Computed values

Crystal, Symmetry, System, Functional, Remark, Result
MgCd3Te4, I-42m, -, r2SCAN+rVV10 and r2SCAN, -, "square of the largest thickness-shear coupling factor k 0.7 %; maximum clamped-film piezoelectric constant e_31,f 0.12 C/m²; largest energy harvesting figure of merit e_31,f²/ε 0.2 GPa"
Sr6CaZr(BO3)6, #148, negative charge carriers (e⁻), HSE06 with spin–orbit coupling, "The electrons are so heavy that they may hop rather than move in bands, which the calculation assumes", S at carrier concentration 1e+18 cm⁻³ and T = 300 K -707 μV K⁻¹; S at carrier concentration 1e+19 cm⁻³ and T = 300 K -509 μV K⁻¹; S at carrier concentration 1e+20 cm⁻³ and T = 300 K -316 μV K⁻¹; S at carrier concentration 1e+21 cm⁻³ and T = 300 K -139 μV K⁻¹